[revPBE+D3(BJ)] PbSi3C2Ge2 (P3m1, no. 156) (remark: without LO-TO splitting): top optical phonon = 737 cm-1